Computed values

## wurtzite gallium mononitride, Mo_{Ga}, +3 charge state, excluding phonon scattering by free carriers, isotropic average
HSE06 (partly with r2SCAN force constants) + T-matrix and Boltzmann transport results
remark: the same calculation in r2SCAN missed its lab check on dopants that give free carriers; the defect's scattering is probably a little low; from a small supercell, whose images affect the defect strongly
critical defect concentration for a 10% drop in κL at 300 K: 5.7e+18 cm^-3
critical defect concentration for a 50% drop in κL at 300 K: 1.1e+20 cm^-3